{"compound": "trigonal Ag5Pb2O6", "space_group": "P-31m", "system": "Ag-site Fe (3-fold site), 1 in every 10 substituted", "method": "DFT (r2SCAN)", "substitution energy E_sub [eV]": -1.77}
{"compound": "FeZrBr6", "space_group": "C2/m", "system": "Cr substituting for Fe, 1 in 4", "method": "r²SCAN+rVV10", "remark": "doubtful: it includes the strain energy of another functional's geometry", "substitution energy E_sub [eV]": -0.34}
{"compound": "MgRhCo2C", "space_group": "Pmmm", "system": "Al substituting for Mg, 1 in 6", "method": "DFT (r2SCAN)", "substitution energy E_sub [eV]": -0.73}
{"compound": "K2NiF4-type Ba2ZrO4", "system": "O-site Ge (next to 1 Zr), 1 in every 20 substituted", "method": "DFT-PBEsol", "substitution energy E_sub [eV]": 7.98}
{"compound": "triclinic In4NP2As", "space_group": "P1", "system": "In-site Ru (site 3 of 4), 1 in every 16 substituted", "method": "DFT (r2SCAN)", "substitution energy E_sub [eV]": 2.20}
{"compound": "monoclinic CaZrTi2O7", "space_group": "C2", "system": "O-site F (site 3 of 4), 1 in every 21 substituted", "method": "r²SCAN+D3(BJ)-ATM", "remark": "doubtful: it includes the strain energy of another functional's geometry", "substitution energy E_sub [eV]": 0.65}
{"compound": "orthorhombic Ba2Pd3Ga4Sn", "space_group": "C222", "system": "Ga-site Al (site 1 of 3), 1 in every 12 substituted", "method": "hybrid DFT (HSE06)", "remark": "doubtful: it includes the strain energy of another functional's geometry", "substitution energy E_sub [eV]": -0.07}
{"compound": "tetragonal TiRu3RhAl3", "space_group": "P4mm", "system": "Ti-site Hf, 1 in every 4 substituted", "method": "hybrid DFT (HSE06)", "substitution energy E_sub [eV]": 0.41}
{"compound": "NiAs-type PtSn", "system": "Sn-site Co, 1 in every 16 substituted", "method": "WC", "remark": "doubtful: it includes the strain energy of another functional's geometry", "substitution energy E_sub [eV]": 2.53}
{"compound": "trigonal Ca9In3O2", "space_group": "P-3m1", "system": "In-site Sn (site 2 of 2), 1 in every 6 substituted", "method": "DFT (r2SCAN)", "substitution energy E_sub [eV]": -0.97}
{"compound": "CaTi2O4", "space_group": "Cmcm", "system": "Al substituting for Ti, 1 in 12", "method": "DFT (LDA)", "remark": "doubtful: it includes the strain energy of another functional's geometry", "substitution energy E_sub [eV]": 0.44}
{"compound": "rhombohedral Zr2TiVC4", "space_group": "R3m", "system": "vanadium-site W, 1 in every 4 substituted", "method": "hybrid DFT (HSE06)", "remark": "doubtful: it includes the strain energy of another functional's geometry", "substitution energy E_sub [eV]": 0.56}
{"compound": "CuCdAlTe3", "space_group": "Cm", "system": "Pb substituting for Cu, 1 in 6", "method": "DFT (r2SCAN)", "remark": "doubtful", "substitution energy E_sub [eV]": 1.46}
{"compound": "stannite CZGeSe", "system": "Ge-site Al, 1 in every 4 substituted", "method": "BEEF-vdW", "remark": "doubtful: it includes the strain energy of another functional's geometry", "substitution energy E_sub [eV]": -1.50}
{"compound": "Cu3Sn", "space_group": "P63/mmc", "system": "Ni substituting for Sn, 1 in 6", "method": "r²SCAN+rVV10", "remark": "doubtful", "substitution energy E_sub [eV]": 0.61}
{"compound": "Ag2O3", "space_group": "Fdd2", "system": "Bi substituting for Ag, 1 in 12", "method": "DFT (r2SCAN)", "substitution energy E_sub [eV]": -2.48}
{"compound": "orthorhombic YTa2N4", "space_group": "Cmcm", "system": "N-site B (next to 3 Ta and 2 Y), 1 in every 24 substituted", "method": "DFT-PBEsol", "substitution energy E_sub [eV]": 3.82}
{"compound": "hexagonal Zr3TiWSi3", "space_group": "P-6c2", "system": "Zr-site Hf, 1 in every 12 substituted", "method": "r²SCAN+SOC", "substitution energy E_sub [eV]": 0.08}
{"compound": "full-Heusler HfNi2Sn", "space_group": "Fm-3m", "system": "Hf-site Sc, 1 in every 8 substituted", "method": "MS0", "remark": "doubtful: it includes the strain energy of another functional's geometry", "substitution energy E_sub [eV]": -0.26}
{"compound": "hexagonal CeIrAlH2", "space_group": "P63/mmc", "system": "H-site F, 1 in every 12 substituted", "method": "SevenNet-0 (machine-learned potential)", "substitution energy E_sub [eV]": -2.63}
{"compound": "Zn2SiO4-V", "space_group": "Imma", "system": "Au substituting for Si, 1 in 4", "method": "SCAN+rVV10", "remark": "doubtful: it includes the strain energy of another functional's geometry", "substitution energy E_sub [eV]": 11.17}
{"compound": "hexagonal YAl3C3", "space_group": "P63/mmc", "system": "Al-site Sn (3-fold site), 1 in every 18 substituted", "method": "DFT (LDA)", "remark": "doubtful: it includes the strain energy of another functional's geometry", "substitution energy E_sub [eV]": 2.59}
{"compound": "rhombohedral ordered GaP0.25Sb0.75", "space_group": "R3m", "system": "Ga-site Sn (site 1 of 4), 1 in every 16 substituted", "method": "PBEsol+D3(BJ)", "remark": "doubtful: it includes the strain energy of another functional's geometry", "substitution energy E_sub [eV]": 0.90}
{"compound": "monoclinic CsSiTe3", "space_group": "Cc", "system": "Te-site Bi (site 2 of 6), 1 in every 24 substituted", "method": "PBEsol+D3", "remark": "doubtful: it includes the strain energy of another functional's geometry", "substitution energy E_sub [eV]": 0.74}
{"compound": "Heusler TiCu2Al", "system": "Cu-site Nb, 1 in every 16 substituted", "method": "r²SCAN+D3(BJ)", "substitution energy E_sub [eV]": 1.33}
{"compound": "tetragonal Hf2Ge", "space_group": "I4/mcm", "system": "Hf-site Sb, 1 in every 16 substituted", "method": "DFT (r2SCAN)", "substitution energy E_sub [eV]": 2.11}
{"compound": "hexagonal SrZnSi", "space_group": "P63/mmc", "system": "Si-site Ga, 1 in every 8 substituted", "method": "hybrid DFT (HSE06)", "substitution energy E_sub [eV]": 0.48}
{"compound": "monoclinic lutetium sesquioxide", "space_group": "C2/m", "system": "O-site P (site 2 of 5), 1 in every 18 substituted", "method": "DFT-PBEsol", "substitution energy E_sub [eV]": 7.51}
{"compound": "1T-vanadium(IV) selenide", "system": "vanadium-site Al, 1 in every 9 substituted", "method": "DFT (r2SCAN)", "remark": "doubtful: it includes the strain energy of another functional's geometry", "substitution energy E_sub [eV]": 0.69}
{"compound": "V5W4", "space_group": "P-3m1", "system": "Mo substituting for W (next to 8 V), 1 in 16", "method": "DFT (r2SCAN)", "substitution energy E_sub [eV]": -0.10}
{"compound": "KAgSe", "space_group": "P4/nmm", "system": "Pb substituting for Ag, 1 in 8", "method": "DFT (LDA)", "remark": "doubtful: it includes the strain energy of another functional's geometry", "substitution energy E_sub [eV]": 1.17}
{"compound": "Sc4Os7Ge6", "space_group": "Im-3m", "system": "Ti substituting for Sc, 1 in 8", "method": "DFT (r2SCAN)", "substitution energy E_sub [eV]": 0.39}